Computed values

Formula	Symmetry	System	Method	Result	experimental value
TeF4	P212121	-	r2SCAN+rVV10	ρ_calc 4.32 g/cm3; formation energy with respect to competing phases 31 meV per atom; cohesive energy 3.45 eV atom⁻¹	density 4.22 g/cm³ (orthorhombic, single crystal, pycnometry)
LiYCu2P2	P-3m1, No. 164	-	r2SCAN	ρ_calc 5.27 g/cm3; formation energy with respect to competing phases -36 meV per atom; cohesive energy 4.28 eV atom⁻¹; DOS at the Fermi level 0.05 per eV per atom	-
LiInI4	R3	-	PBE	ρ_calc 3.18 g/cm3; formation energy with respect to competing phases -26 meV per atom; cohesive energy 2.31 eV atom⁻¹	-
CsCoFeO4	P6_3, No. 173	-	r2SCAN	ρ_calc 4.10 g/cm3; formation energy with respect to competing phases 7 meV per atom; cohesive energy 4.60 eV atom⁻¹	-
ZnMnF6	R-3, No. 148	-	r2SCAN+U	ρ_calc 4.16 g/cm3; formation energy with respect to competing phases -81 meV per atom	-
La7Ir3	P6_3mc, No. 186	-	r2SCAN	ρ_calc 8.70 g/cm3; formation energy with respect to competing phases -5 meV per atom; cohesive energy 5.52 eV atom⁻¹; DOS at the Fermi level 1.05 per eV per atom	-
Tl2PbSnTe4	I-42m, No. 121	-	r2SCAN+rVV10	ρ_calc 7.60 g/cm3; cohesive energy 3.00 eV atom⁻¹	-
Ge2O3Cl2	R-3, No. 148	-	r2SCAN+D4	ρ_calc 2.97 g/cm3	-
MgIn2S4	P3m1, No. 156	-	r2SCAN+rVV10	ρ_calc 3.83 g/cm3; formation energy with respect to competing phases 91 meV per atom; cohesive energy 3.74 eV atom⁻¹	MgIn2S4 (spinel, Fd-3m): density 4.132 g/cm³ (X-ray density)
Rb2TiO3	Cmcm, No. 63	spin-restricted	r2SCAN	ρ_calc 3.53 g/cm3; cohesive energy 5.05 eV atom⁻¹	-
Ca2PdPt2Be	C2/m, No. 12	-	r2SCAN	ρ_calc 9.38 g/cm3; formation energy with respect to competing phases 28 meV per atom; cohesive energy 4.75 eV atom⁻¹; DOS at the Fermi level 0.26 per eV per atom	-
VO	R3m, No. 160	-	r2SCAN+U+rVV10	ρ_calc 5.55 g/cm3; formation energy with respect to competing phases 48 meV per atom	VO (rock salt, Fm-3m): density 5.55 g/cm³ (298.15 K, highly defective lattice, about 15% below X-ray density, pyknometry)